| Compound | Space group | Functional | Remark | Intrinsic conductivity normalised by the scattering time τ along the axis of highest σ at room temperature [×10¹⁸ per Ω m s] | Intrinsic conductivity normalised by the scattering time τ along the axis of highest σ at 600 K [×10¹⁸ per Ω m s] | Intrinsic conductivity normalised by the scattering time τ along the axis of highest σ at 900 K [×10¹⁸ per Ω m s] | Second-highest principal conductivity over scattering time at room temperature without doping [×10¹⁸ per Ω m s] | Second-highest principal conductivity over scattering time at 600 K without doping [×10¹⁸ per Ω m s] | Second-highest principal conductivity over scattering time at 900 K without doping [×10¹⁸ per Ω m s] |
|---|---|---|---|---|---|---|---|---|---|
| ordered ZnSnSb₁.₅P₀.₅ | C2, #5 | r2SCAN+SOC | The undoped crystal's own electrons and holes change the coefficient by 10 μV/K or more up to 10¹⁹ per cm³ at 600 K and up to 10¹⁹ at 900 K, and the second set's often at heavier doping and lower temperature too. Those values, of which some even have their sign reversed, hang on the gap, and on giving electrons and holes the same relaxation time. r2SCAN usually makes a gap too narrow. HSE06 gives these bands a gap of 0.55 eV | 0.022 | 0.53 | 2.0 | 0.014 | 0.35 | 1.5 |